compound & space group & case & method & remark & result \\
\hline
H atom transfer from adsorbed SiH3F to the Si-terminated Mo5Si3(110) surface, leaving SiH2F* & - & - & harmonic transition-state theory on RPBE//rev-vdW-DF2 & the barrier may be too low, as DFT didn't follow the whole path; it probably has a faster way to split & 200 °C forward rate constant, log10(k/s⁻¹) 12.8; 300 °C forward rate constant, log10(k/s⁻¹) 12.9; 400 °C forward rate constant, log10(k/s⁻¹) 12.9; log10 of the reverse rate constant in s⁻¹ at 300 °C, per site at unit coverages 6.8; log10 of the reactive sticking coefficient at 300 °C 0.0 \\
an antiparallel bilayer of SnS2 in AbC CbA stacking & - & under a vertical pressure of 8 GPa, sites lettered from the bottom, anions in capitals & LDA & not checked against measurements & enthalpy difference ΔH with respect to the AbC AcB stacking order 531.99 meV per unit cell; vdW gap d_vdW (atomic plane to atomic plane) 3.029 angstrom \\
the reaction MoOCl4* → MoOCl3* + Cl* on Mo(110) precovered with 10.7 NH per nm² & - & 1.12 nm² cell & r²SCAN+rVV10//rev-vdW-DF2 & the same calculation in rev-vdW-DF2 missed its lab check on clean surfaces' barriers; the layer rearranges into a higher form than its reference, and a lower one may exist; the clean surface's value is doubtful & ΔΔE_TS (covered − clean, each vs. gas phase) 3.20 eV \\
HfClBr⁻ + Br dissociation channel of electron attachment to an isolated HfClBr2 molecule & - & - & PBE0-D3(BJ)//ωB97X-D3(BJ) & not checked against measurements & thermodynamic threshold (T = 0 K) 3.25 eV \\
clean (10-10) face of ZnO in the wurtzite structure & - & etch step CF4(g) → CF3 (on 1 O) + F (on 2 Zn) (CF4 breaking its C-F bond), cell area 1.34 nm² & transition-state theory on r²SCAN+rVV10 & not checked against measurements & log10 of the elementary-step rate per free surface site in s⁻¹ from the gas at p = 1 Torr and T = 25 °C -28.5; log10 of the elementary-step rate per free surface site in s⁻¹ from the gas at p = 1 Torr and T = 250 °C -15.3; log10 of the elementary-step rate per free surface site in s⁻¹ from the gas at p = 1 Torr and T = 600 °C -8.1; decadic logarithm of the barrier-crossing rate constant in s⁻¹ from the adsorbed state at 25 °C -23.6; decadic logarithm of the barrier-crossing rate constant in s⁻¹ from the adsorbed state at 250 °C -8.4; decadic logarithm of the barrier-crossing rate constant in s⁻¹ from the adsorbed state at 600 °C -0.2 \\
gas-phase EI fragmentation CHI3 + e⁻ → [CI3]⁺ + H + 2e⁻ & - & - & B2GP-PLYP-D3(BJ)//ωB97X-D3(BJ) & this method's mean absolute error is over its lab check's limit & thermodynamic threshold (T = 0 K) 11.14 eV \\
amorphous In-Ga-Zn-O (In:Ga:Zn = 4:2:3) & - & O atom (bonded to 3 In and 1 Zn; 3.50 Å from the defect) at interstitial H (charge -1; as H on metal; nearest metals In at 1.8 Å, Zn at 2.3 Å, In at 2.8 Å, Zn at 3.0 Å and Zn at 3.1 Å) & LAK on r²SCAN geometries & such values missed their lab check; a learned potential made the glass; usually not the lowest form at this charge; the sign means little, as η is near 1 & ¹⁷O quadrupolar coupling constant C_Q -2.74 MHz \\
diamond-cubic germanium & - & Pt_{Ge} defect, M_tot = 1 μ_B at q = +1, M_tot = 0 μ_B at q = 0 & DD-r²SCAN & the spin is unsure; such values missed their lab check & photon energy of vertical emission on electron capture at charge +1, if radiative 0.54 eV; vertical valence-band-to-defect transition energy, initial charge +1 0.17 eV \\
gas-phase reaction HfCl3(NiPr2) → HfHCl3 + iPrN=CMe2 & - & - & r²SCAN-D4//PBE0-D3(BJ) & not checked against measurements & enthalpy of reaction at 298 K 212.8 kJ mol⁻¹ \\
gas-phase reaction Hf(GeH3)(NMe2)3 → Hf(NMe2)3 + GeH3 & - & - & PBE0-D3(BJ) & - & d(Hf-Ge) to the leaving ligand in the reactant 2.760 angstrom; total Wiberg-Mayer bond order to the leaving ligand 0.76; relaxed force constant (1/compliance constant) of the scissile bond 103 N/m; Bader charge of the leaving ligand in the reactant -0.57 e; electronic bond dissociation energy without fragment relaxation 318 kJ mol⁻¹ \\
amorphous Al2O3 with 7.2 OH per nm² & - & surface O atom (bonded to 3 Al, and to Mg of the adsorbate; 2.6 Å below the adsorbate-free surface's top heavy atom; one of 2 alike) beside intact adsorbed MgCp2, coverage 0.90 per nm² & PBEsol ΔSCF on r²SCAN+rVV10 geometries & its lab check passed, but had no case like this; one small patch, and a learned potential made the glass; the surface is metastable, as it has a lower form; partly dissociated, with a bond stretched by over 18%; a bond of the surface opens & O 1s binding energy (referenced to the vacuum level of the adsorbate-free surface, calibrated to one measured line) 535.89 eV; O 1s CLS relative to the substrate component -0.15 eV \\
gaseous C2F5CN & - & name: pentafluoropropionitrile & r²SCAN-D4//ωB97X-D3(BJ) & not checked against measurements; DFT may falsely share the charge between the ion's pieces & adiabatic ionization energy (the cation is much stretched) 11.76 eV \\
the gas-phase dissociative ionization e⁻ + GaCl(PH3) → Ga(PH3)⁺ + Cl + 2 e⁻ & - & - & ωB97M-V//ωB97X-D3(BJ) & not checked against measurements & thermodynamic threshold (T = 0 K) 10.02 eV \\
an adlayer of SiH on Ni/Si-terminated NiSi(010) (axes b < a < c) & - & 1.16 nm² cell & RPBE//rev-vdW-DF2 & not checked against measurements; lies above a mixture of thinner and denser layers in rev-vdW-DF2 & average formation energy per adsorbate at a coverage of 3.5 nm⁻², relative to gas-phase SiH4 and H2 -0.61 eV; average formation energy per adsorbate at a coverage of 8.7 nm⁻², relative to gas-phase SiH4 and H2 -0.40 eV; average formation energy per adsorbate at a coverage of 10.4 nm⁻², relative to gas-phase SiH4 and H2 -0.23 eV \\
diamond cubic elemental silicon & Fd-3m & Zn_{Si}–C_{Si} center, charge 0, C3v symmetry, local vibrational mode: the highest of 2, 2-fold degenerate & r2SCAN & a nearby empty level may soften the modes too much; another spin is lower in r2SCAN & harmonic vibrational frequency shift on substituting ¹³C for the defect's ¹²C -20.3 1/cm \\
the gas-phase dissociative ionization e⁻ + AsH(NH2) → AsH⁺ + NH2 + 2 e⁻ & - & - & PBE0-D3(BJ)//ωB97X-D3(BJ) & not checked against measurements & thermodynamic threshold (T = 0 K) 12.37 eV \\
[Ga(C4H4O5)(H2O)3]⁺ in aqueous solution & - & octahedral, singlet, ligand bound by 1 alcohol OH and 2 carboxyl O, protonated at coordinated alcohol O; ligand, in any protonation state: L-malate & ωB97M-V/SMD//B3LYP-D4 with no outer waters & - & smallest Wiberg bond index for carboxy O atoms bound to Ga 0.46; WBI_max for Ga–O(carboxyl) 0.49; Wiberg bond order from Ga to the ligand's alcohol OH 0.33; WBI_min(Ga–OH2) 0.38; largest Ga–O(water) Wiberg bond index 0.40 \\
CoCp2 adsorbed on Ru(0001), with a full layer of H in fcc hollows & - & coverage 0.99 per nm², intact & r²SCAN+rVV10 & - & surface preparation energy (distortion to the adsorption geometry) 0.00 eV; adsorbate contribution to the deformation energy 0.11 eV; interaction energy between the distorted adsorbate and distorted surface -1.25 eV; nonlocal correlation contribution to the adsorption energy (dispersion) -0.52 eV \\
initially bare monoclinic HfO2(-111), after replacing 1.5 O per nm² by 2 Cl each & - & 1.31 nm² cell & r²SCAN+rVV10 & - & vacuum-level shift ΔE_vac from the unmodified surface, with the slab-interior potential as reference 0.60 eV \\
a-TiO2 & - & reaction Ti-O + H2O → Ti-OH + H-O of one molecule with one Ti-O bond, bond selected as typical, Ti–O distance 2.02 Å, first shell of 6 O for the attacked Ti and 3 Ti for the leaving O, Ti–O–Ti angles involving the bond 101°, 138° & r²SCAN+rVV10 & barely checked against measurements; a learned potential made the glass; other bonds change too; probably about 0.2 eV too low, to judge by coupled cluster on molecules; the search is unsure in glasses with a metal; the attacked bond doesn't fully break; a higher saddle may lie on the way & E(TS) − E(free molecule) − E(empty glass) 1.40 eV \\
one HCl molecule on free-standing pristine hexagonal bilayer SiO2 & - & in its well within the opening & r²SCAN+rVV10 & - & pore widening, taken as the average in-plane shift of the nearest atoms away from the guest 0.03 angstrom; largest sheet-atom displacement 0.10 angstrom; total magnetic moment 0.00 μB \\
a 6-atom Au cluster on bare β-Si3N4(0001) & - & lowest form found, unreacted with the surface & r²SCAN+rVV10 & this method missed its lab check; the surface is metastable, as it has a lower form & energy gain per atom on clustering of isolated adatoms (positive if clustering is favorable) 0.62 eV; adatom detachment energy (one atom, final state an isolated adatom) 0.63 eV; formation energy per atom with respect to bulk metal 0.42 eV; mean adsorption energy per atom relative to free atoms (positive = exothermic) 3.40 eV; E_4 + E_2 − EN (adsorbed clusters, N the total number of atoms) 0.23 eV; E_3 + E_3 − EN (adsorbed clusters, N the total number of atoms) -0.05 eV \\
pristine Cu(111) & - & surface Cu atom (bonded to 9 Cu, and to Al of the adsorbate; level with the adsorbate-free surface's top heavy atom; one of 3 alike) beside intact adsorbed AlCl, surface coverage 1.14 nm⁻² & PBEsol ΔSCF on r²SCAN+rVV10 geometries & its lab check passed, but had no case like this & Cu 2p3/2 core-level binding energy (CLBE, Fermi-level reference, aligned to one measured peak) 933.01 eV; Cu 2p3/2 CLS relative to the substrate component 0.20 eV \\
the gas-phase dissociation ZnBr⁺ → Zn + Br⁺ & - & - & ωB97M-V//ωB97X-D3(BJ) & not checked against measurements & dissociation energy D_0 4.61 eV \\
gas-phase reaction Zr(NMe2)3(OiPr) → Zr(NMe2)3 + OiPr & - & - & a collision-limit estimate on PBE0-D3(BJ) & not checked against measurements & log10(k∞,max/s⁻¹) at 200 °C -32.9; log10(k∞,max/s⁻¹) at 300 °C -23.8; log10(k∞,max/s⁻¹) at 400 °C -17.4 \\
amorphous In-Ga-Zn oxide (In:Ga:Zn = 5:1:6) & - & O atom (bonded to 3 In and 1 Zn; 3.32 Å from the defect) at an O vacancy (charge +2; the missing O was bonded to 2 In and 1 Zn; nearest metals Zn at 2.1 Å, In at 2.4 Å, In at 2.4 Å, Zn at 3.0 Å and In at 3.3 Å) & r2SCAN & not checked against measurements; a learned potential made the glass; includes a lasting rearrangement of the glass; without the cell's charged background, about 0.2 eV higher per unit of positive charge; with the core hole its sign may differ & O 1s binding energy shift without final-state effects, relative to the O average in the defect-free film 0.09 eV; initial-state contribution to the O 1s binding energy shift, referenced to the same atom with no defect present -0.06 eV \\
gas-phase reaction TiF4(py) → TiF4 + pyridine & - & py: pyridine & r²SCAN-D4//PBE0-D3(BJ) & not checked against measurements & bond-breaking enthalpy at 298 K 82.3 kJ mol⁻¹ \\
bare tetragonal W2N(001), of the β-Mo2N type & - & reaction H2 → H* + H* (with one H going to the surface's N), in-plane cell area 1.46 nm², pressure of the gas 10 Pa & transition-state theory on rev-vdW-DF2//r²SCAN+rVV10 & r2SCAN+rVV10 missed its lab check on barriers; its electronic state is in doubt; the adsorbed molecule has a nearly broken bond; the slab has a lower form; with estimated vibrations & log10(k/s⁻¹) from the adsorbed state at 250 °C 1.6 \\
the reaction WO2Cl2* + Si* → WO2Cl* + SiCl* on Si-terminated tetragonal WSi2(112) & - & - & rev-vdW-DF2 & the surface itself rearranges & transition-state W–Cl bond length for the bond being broken 2.54 angstrom; length of the forming Cl-Si bond in the transition state 2.62 angstrom; ν_imag of the transition state (magnitude, slab frozen) 88 1/cm; q_Bader(ads) at the TS -1.84 e; ZPE difference between transition state and initial state -0.02 eV \\
hexagonal wurtzite GaN(0001) slab between the C-terminated (111) surfaces of two TaC electrodes shorted together & - & 8 cation planes thick, rock-salt TaC strained to fit the film, single domain, planes counted from the interface that the polarization points away from & r²SCAN+rVV10 & not checked against measurements; an interface reacted & electronic density of states D(EF) in cation layer 1 0.37 per eV per cation; electronic density of states D(EF) in cation layer 2 0.013 per eV per cation; electronic density of states D(EF) in cation layer 3 0.00065 per eV per cation; electronic density of states D(EF) in cation layer 4 6.7e-05 per eV per cation; electronic density of states D(EF) in cation layer 5 2.9e-05 per eV per cation; electronic density of states D(EF) in cation layer 6 0.00011 per eV per cation \\
interstitial Li in amorphous Nb2O5 & - & charge q = +1, average of all cells & RPA on r²SCAN's orbitals & not checked against measurements; a learned potential made the glass; from 1 of 2 cells & Δ(migration barrier) vs r2SCAN, 10 Å from the lowest-energy site -0.11 eV \\
orthorhombic molybdenum digermanide & Pnma & r2SCAN-relaxed structure, b < a < c & r2SCAN & - & G/A (ballistic) across (001) 0.0736 ×10¹⁵ S/m²; G/A (ballistic) across (100) 0.0711 ×10¹⁵ S/m²; G/A (ballistic) across (010) 0.0796 ×10¹⁵ S/m²; G/A (ballistic) across (110) 0.0790 ×10¹⁵ S/m²; G/A (ballistic) across (101) 0.0749 ×10¹⁵ S/m²; G/A (ballistic) across (011) 0.0807 ×10¹⁵ S/m² \\